Simulation summary

| Crystal | Space group | Case | Functional | Remark | Result |
|---|---|---|---|---|---|
| ZrSnS3Te | P3m1 | neutral Li interstitial, 24-atom cell | DFT (LDA) | - | density of states within about 0.4 eV of the Fermi energy 0.261 states/eV per atom |
| SrCaMo2O8 | #119 | W on the Mo site (site 1 of 2), 1 in every 8 substituted | DFT-HSE06 | doubtful: two programs disagree under PBEsol | substitutional energy -0.64 eV |
| Sc2Pd3Sn2 | R3m | (11-20) surface, 4.5 Å film | r2SCAN+SOC | - | work function Φ 3.85 eV |
| Sr4Ca6Pd3Ir | #1 | - | PET-MAD-S 1.6 (machine-learned potential) | - | V/N 31.7 Å³/atom |
| BeTlBr3(001) | #12 | film 10.8 angstroms in thickness | DFT (LDA) | doubtful: it includes the strain energy of another functional's geometry | surface energy 0.10 J/m^2 |
| perovskite gadolinium manganite | - | - | DFT-r2SCAN | not the ground state | ΔE_f -2.98 eV/atom |
| Rb2KTa2NbO9 | #156 | - | DFT-PBEsol | doubtful | reciprocal of the direction-averaged inverse hole effective mass 1.455 mₑ |
| Co3Ni(11-20) | #166 | film 3.7 angstroms in thickness | MEAM (force field) | - | surface energy 2.04 J/m^2 |